Co5Si(010) surface [Pmmn], terminated by half a plane of CoSi, with 2 Co beneath; r2SCAN; E_surf 2.25 J m⁻²
Y2MnO4(AsO4) [I-4m2], (100) surface, ending in 2 O over Y2MnO4As; r²SCAN+U; displacement of surface oxygen atoms away from the middle of the slab -0.01 Å
Nb3TeI7 [P3m1], O_I defect, Wyckoff 3d, x = 0.83, y = 0.17, z = 0.74, chemical potentials from the competing phases the host would decompose into; r²SCAN+rVV10 with HSE06 band edges; formation energy (E_F = E_g/2) 1.34 eV
delafossite GaCuO2(11-20) surface, GaCuO2-terminated, with GaCuO2 beneath, from the bulk band edges; r2SCAN; conduction band minimum below the vacuum level 3.46 eV